the reaction Rh(EtCp)(cod)* → Rh(EtCp)* + cod* on Rh(111) precovered with 5.7 CO per nm² (1.57 nm² cell, cod: 1,5-cyclooctadiene) was studied in rev-vdW-DF2 (remark: this method missed its lab check on clean surfaces' barriers; the barrier may be too high, as the path starts above the reactants' lowest state; DFT didn't follow the whole path), where its forward activation barrier from the adsorbed reactant equals 2.03 eV.